First-principles data

crystal, symmetry, method, result
KAlPH, "P63mc, no. 186", PET-OMat-S (machine-learned potential), "C44 22.43 GPa; Poisson's ratio ν_H in the Hill approximation 0.225; aggregate compressional wave velocity V_P 6.100 km s⁻¹; speed of sound (shear waves, polycrystal) 3.634 km s⁻¹; Debye temperature (elastic) 436.4 K"
ScAg5, P4/mmm, MACE-MPA-0 (machine-learned potential), C44 41.25 GPa; Poisson's ratio ν_H in the Hill approximation 0.372
ordered In0.25Ga0.75Sb, "P-4m2, no. 115", PBEsol+D3(BJ), "C44 34.04 GPa; Poisson's ratio ν_H in the Hill approximation 0.284; empirical-model Hv 4.034 GPa; aggregate compressional wave velocity V_P 3.906 km s⁻¹; speed of sound (shear waves, polycrystal) 2.146 km s⁻¹; Debye temperature (elastic) 231.8 K"
FeCoAl2, "Fm-3m, no. 225", PBEsol, "C44 152.3 GPa; Poisson's ratio ν_H in the Hill approximation 0.231; aggregate compressional wave velocity V_P 7.688 km s⁻¹; speed of sound (shear waves, polycrystal) 4.548 km s⁻¹; Debye temperature (elastic) 667.7 K"
ordered Ti2.5Hf0.5Sb, "P-4m2, no. 115", PBEsol, "C44 12.75 GPa; Poisson's ratio ν_H in the Hill approximation 0.393; aggregate compressional wave velocity V_P 4.639 km s⁻¹; speed of sound (shear waves, polycrystal) 1.949 km s⁻¹; Debye temperature (elastic) 251.7 K"
AgIn2SnBi, "P3m1, no. 156", MACE-MPA-0 (machine-learned potential), "C44 15.04 GPa; Poisson's ratio ν_H in the Hill approximation 0.407; aggregate compressional wave velocity V_P 2.561 km s⁻¹; speed of sound (shear waves, polycrystal) 1.014 km s⁻¹; Debye temperature (elastic) 111.7 K"
ordered GeS1.75Te0.25, "R3m, no. 160", PET-MAD-S 1.6 (machine-learned potential), "C44 23.42 GPa; Poisson's ratio ν_H in the Hill approximation 0.289; aggregate compressional wave velocity V_P 4.593 km s⁻¹; speed of sound (shear waves, polycrystal) 2.503 km s⁻¹; Debye temperature (elastic) 303.0 K"
YCuGa5, "P4/mmm, no. 123", SevenNet-l3i5 (machine-learned potential), "C44 24.36 GPa; Poisson's ratio ν_H in the Hill approximation 0.370; aggregate compressional wave velocity V_P 3.988 km s⁻¹; speed of sound (shear waves, polycrystal) 1.810 km s⁻¹; Debye temperature (elastic) 230.9 K"
ordered Ag3Ta0.5Nb0.5S4, "P-4m2, no. 115", PET-MAD-S 1.6 (machine-learned potential), "C44 10.17 GPa; Poisson's ratio ν_H in the Hill approximation 0.237; aggregate compressional wave velocity V_P 3.080 km s⁻¹; speed of sound (shear waves, polycrystal) 1.809 km s⁻¹; Debye temperature (elastic) 196.0 K"
Ba2ScO4, "I4/mmm, no. 139", SevenNet-0 (machine-learned potential), "C44 25.32 GPa; Poisson's ratio ν_H in the Hill approximation 0.312; aggregate compressional wave velocity V_P 5.035 km s⁻¹; speed of sound (shear waves, polycrystal) 2.632 km s⁻¹; Debye temperature (elastic) 340.5 K"
Au2As, "Fm-3m, no. 225", r²SCAN, "C44 12.23 GPa; Poisson's ratio ν_H in the Hill approximation 0.456; aggregate compressional wave velocity V_P 3.034 km s⁻¹; speed of sound (shear waves, polycrystal) 0.862 km s⁻¹; Debye temperature (elastic) 107.5 K"
MgZrPdAg, "F-43m, no. 216", PBEsol, "C44 46.07 GPa; Poisson's ratio ν_H in the Hill approximation 0.368; aggregate compressional wave velocity V_P 4.616 km s⁻¹; speed of sound (shear waves, polycrystal) 2.109 km s⁻¹; Debye temperature (elastic) 271.4 K"
V2AgGa, "P4/mmm, no. 123", MACE-MPA-0 (machine-learned potential), C44 91.93 GPa; Poisson's ratio ν_H in the Hill approximation 0.377
ordered Cd0.2Hg0.4Zn0.4Se, "I-4m2, no. 119", PBEsol, "C44 25.86 GPa; Poisson's ratio ν_H in the Hill approximation 0.352; aggregate compressional wave velocity V_P 3.502 km s⁻¹; speed of sound (shear waves, polycrystal) 1.674 km s⁻¹; Debye temperature (elastic) 189.0 K"
Fr2AgScBr2Cl4, "I4/mmm, no. 139", PET-MAD-S 1.6 (machine-learned potential), "C44 11.75 GPa; Poisson's ratio ν_H in the Hill approximation 0.295; aggregate compressional wave velocity V_P 2.946 km s⁻¹; speed of sound (shear waves, polycrystal) 1.587 km s⁻¹; Debye temperature (elastic) 168.4 K"
SrAu2As2, I4/mmm, PET-OMAD-S (machine-learned potential), "C44 7.60 GPa; Poisson's ratio ν_H in the Hill approximation 0.419; aggregate compressional wave velocity V_P 3.109 km s⁻¹; speed of sound (shear waves, polycrystal) 1.161 km s⁻¹; Debye temperature (elastic) 140.8 K"
NbVC, I-42d, PET-MAD-S 1.6 (machine-learned potential), "C44 102.2 GPa; Poisson's ratio ν_H in the Hill approximation 0.321; aggregate compressional wave velocity V_P 7.475 km s⁻¹; speed of sound (shear waves, polycrystal) 3.840 km s⁻¹; Debye temperature (elastic) 549.1 K"
MgVRu2, "P4/mmm, no. 123", PET-OMat-S (machine-learned potential), "C44 73.41 GPa; Poisson's ratio ν_H in the Hill approximation 0.280; aggregate compressional wave velocity V_P 5.732 km s⁻¹; speed of sound (shear waves, polycrystal) 3.169 km s⁻¹; Debye temperature (elastic) 432.5 K"
Ta2TiV2N5, "P3m1, no. 156", PET-OMAD-S (machine-learned potential), "C44 183.3 GPa; Poisson's ratio ν_H in the Hill approximation 0.216; aggregate compressional wave velocity V_P 7.537 km s⁻¹; speed of sound (shear waves, polycrystal) 4.537 km s⁻¹; Debye temperature (elastic) 704.0 K"
MgIrAgIn, "F-43m, no. 216", PBEsol, C44 77.38 GPa; polarization-averaged intraband plasma energy 6.682 eV; (ρλ)_avg over directions 9.772 10⁻¹⁶ Ω m²; Poisson's ratio ν_H in the Hill approximation 0.387
LiBa2AgP2, "P-6m2, no. 187", PET-OMAD-S+D3(BJ) (machine-learned potential), "C44 35.83 GPa; Poisson's ratio ν_H in the Hill approximation 0.231; aggregate compressional wave velocity V_P 4.357 km s⁻¹; speed of sound (shear waves, polycrystal) 2.578 km s⁻¹; Debye temperature (elastic) 296.0 K"
Ti6GaAs2, "P-62m, no. 189", PET-OMat-S (machine-learned potential), "C44 75.52 GPa; Poisson's ratio ν_H in the Hill approximation 0.285; aggregate compressional wave velocity V_P 6.189 km s⁻¹; speed of sound (shear waves, polycrystal) 3.396 km s⁻¹; Debye temperature (elastic) 444.0 K"
KAg3ZrSe4, "P-43m, no. 215", HISS, C44 3.35 GPa; Poisson's ratio ν_H in the Hill approximation 0.400
ZrVNb2N4, "P3m1, no. 156", MACE-MPA-0 (machine-learned potential), "C44 136.7 GPa; Poisson's ratio ν_H in the Hill approximation 0.274; aggregate compressional wave velocity V_P 8.181 km s⁻¹; speed of sound (shear waves, polycrystal) 4.568 km s⁻¹; Debye temperature (elastic) 687.6 K"